| Formula | Theory | Remark | Result |
|---|---|---|---|
| gas-phase reaction [Ga(nPr)3]2 → 2 Ga(nPr)3 | r2SCAN-D4//PBE0-D3(BJ) | - | dissociation enthalpy at 298 K 24.4 kJ mol⁻¹ |
| gas-phase reaction [In(CF3)3]2 → 2 In(CF3)3 | PBE0-D3(BJ) | the dimer is a loose pair | dissociation enthalpy at 298 K 62.3 kJ mol⁻¹; ΔS_rxn at 298 K and 1 bar 240 J/(mol K) |
| gas-phase reaction [GaMeCl2]2 → 2 GaMeCl2 | PBE0-D3(BJ) | - | dissociation enthalpy at 298 K 101.9 kJ mol⁻¹; ΔS_rxn at 298 K and 1 bar 186 J/(mol K) |
| gas-phase reaction [NiI2]2 → 2 NiI2 | ωB97M-V//PBE0-D3(BJ) | not checked against measurements; spin-contaminated; a ground state's spin is unsure | dissociation enthalpy at 298 K 134.4 kJ mol⁻¹; Δ_rG (298 K, 1 bar) 85 kJ mol⁻¹; Δ_rG (500 K, 1 bar) 50 kJ mol⁻¹; Δ_rG (700 K, 1 bar) 15 kJ mol⁻¹ |
| the gas-phase reaction [SnEt2]2 → 2 SnEt2 | PBE0-D3(BJ) | - | dissociation enthalpy at 298 K 135.5 kJ mol⁻¹; ΔS_rxn at 298 K and 1 bar 176 J/(mol K) |
| gas-phase reaction [BCl2(OH)]2 → 2 BCl2(OH) | r2SCAN-D4//PBE0-D3(BJ) | not checked against measurements; the dimer is a loose pair | dissociation enthalpy at 298 K 22.7 kJ mol⁻¹ |
| gas-phase reaction [Sb(OMe)3]2 → 2 Sb(OMe)3 | PBE0-D3(BJ) | not checked against measurements | dissociation enthalpy at 298 K 58.3 kJ mol⁻¹; ΔS_rxn at 298 K and 1 bar 214 J/(mol K) |
| gas-phase reaction [BH2(OH)]2 → 2 BH2(OH) | r2SCAN-D4//PBE0-D3(BJ) | not checked against measurements | dissociation enthalpy at 298 K 33.8 kJ mol⁻¹ |
| gas-phase reaction [AlH2(NEtMe)]2 → 2 AlH2(NEtMe) | ωB97M-V//PBE0-D3(BJ) | not checked against measurements | dissociation enthalpy at 298 K 233.2 kJ mol⁻¹; Δ_rG (298 K, 1 bar) 168 kJ mol⁻¹; Δ_rG (500 K, 1 bar) 123 kJ mol⁻¹; Δ_rG (700 K, 1 bar) 79 kJ mol⁻¹ |
| gas-phase reaction [Al(SiMe3)3]2 → 2 Al(SiMe3)3 | ωB97M-V//PBE0-D3(BJ) | not checked against measurements | dissociation enthalpy at 298 K 134.4 kJ mol⁻¹; Δ_rG (298 K, 1 bar) 42 kJ mol⁻¹; Δ_rG (500 K, 1 bar) -18 kJ mol⁻¹; Δ_rG (700 K, 1 bar) -75 kJ mol⁻¹ |
| gas-phase reaction [ZnCl(NMe2)]2 → 2 ZnCl(NMe2) | PBE0-D3(BJ) | not checked against measurements | dissociation enthalpy at 298 K 171.6 kJ mol⁻¹; ΔS_rxn at 298 K and 1 bar 199 J/(mol K) |
| the gas-phase reaction B2H6 → 2 BH3 | ωB97M-V//PBE0-D3(BJ) | not checked against measurements | enthalpy of dissociation at 298 K 165.6 kJ mol⁻¹ |